At the r²SCAN+rVV10 level, the etch step (*O)3SiF + HF(g) + HF(g) → (*O)2SiF2 + *OH + HF(g) (HF breaking the Si-O back bond, with a second HF as the proton's relay) on a-SiO2 (1.4 free OH nm⁻²) (central Si with r(Si–F) = 1.58 Å and r(Si–O) = 1.62, 1.64, 1.66 Å before reaction, scissile bond 1.66 Å, A_cell = 1.45 nm²) (remark: one patch of a glass that a learned potential made; one site of one small amorphous model; the surface is metastable, as it has a lower form) shows a Si-F distance at the transition state (a bond that the reaction forms) of 2.10 Å, a F-H distance at the transition state (a bond that the reaction forms) of 1.22 Å, a O-H distance at the transition state (a bond that the reaction forms) of 1.20 Å, a F-H distance at the transition state (a bond that the reaction breaks, shorter of two) of 1.08 Å, a F-H distance at the transition state (a bond that the reaction breaks, longer of two) of 1.15 Å and a Si-O distance at the transition state (a bond that the reaction breaks) of 1.83 Å.

According to r²SCAN+rVV10, the etch step (*Ge)2(*GeH)SiH + HF(g) → (*Ge)2SiHF + *GeH2 (HF breaking the Si-Ge dimer bond) on 2×1-reconstructed Si0.5Ge0.5(100) surface, one H per dimer atom (Si site, starting bonds (Å): H 1.49, Ge 2.38, Ge 2.39, Ge 2.44, cell 1.22 nm²) (remark: one random arrangement of the alloy) has a Si-F distance at the transition state (a bond that the reaction forms) of 2.08 Å, a Ge-H distance at the transition state (a bond that the reaction forms) of 2.05 Å, a F-H distance at the transition state (a bond that the reaction breaks) of 1.01 Å, a Si-Ge distance at the transition state (a bond that the reaction breaks) of 3.07 Å and a lower bound on the transition state's imaginary frequency of 304 cm-1.